First-principles data

Formula; Symmetry; Functional; Remark; Result; expt.
TiN(001)/NaTaO3(120) interface; -; r²SCAN+rVV10; -; interlayer distance at the interface 2.06 Å; -
Fe3Ir; P4/mmm; r²SCAN; -; "volumetric mass density 11.79 g cm⁻³; E_coh per atom 5.42 eV per atom; total density of states (TDOS) at E_F 0.339 per eV per atom"; -
P-62m Pd2Si(10-10) on Im-3m W(100), fit 3; -; r²SCAN+rVV10; -; "work of separation (WoS) 4.44 J/m^2; shortest nearest-neighbour distance across the interface 2.41 Å; junction contact potential 0.296 eV"; -
MoN (10-11); P6_3/mmc; r²SCAN; -; WF 4.55 eV; MoN (phase not stated): work function = 5.33 eV (capacitor top electrode material)
CoSi2(111) (Fm-3m)/WSe2(0001) (P6_3/mmc) interface; -; r²SCAN+rVV10 with HSE06 band edges; this method failed a lab check: a barrier's change between two metals on one substrate; "n-type Schottky barrier 1.14 eV; p-type Schottky barrier 0.277 eV"; -
P4/mmm TiAl(001) on I4/mcm Cr5B3(101); -; r²SCAN+rVV10; -; "work of separation (WoS) 6.33 J/m^2; shortest nearest-neighbour distance across the interface 2.26 Å; junction contact potential -0.242 eV"; -
Au(111) (Fm-3m) grown on RbLaO2(10-14) (R-3m), fit 2; -; r²SCAN+rVV10; -; "shortest nearest-neighbour distance across the interface 2.18 Å; interface dipole (ID) 2.39 eV"; -
Al(110) (Fm-3m)/Ag5SbS4(010) (Cmc2_1) interface; -; r²SCAN+rVV10 with HSE06 band edges; this method failed a lab check: a barrier's change between two metals on one substrate; "n-type Schottky barrier 0.954 eV; p-type Schottky barrier 0.526 eV"; -